formula  symmetry  system  theory  result
CrMn2Si  Fm-3m  Cd substituting for Mn, 1 in 16  HSE  substitution energy E_sub 2.92 eV
Ge3N4  -  (0001) film, about 8 Å thick, with Sb for the outermost N  MS2  computed band gap E_g 0.84 eV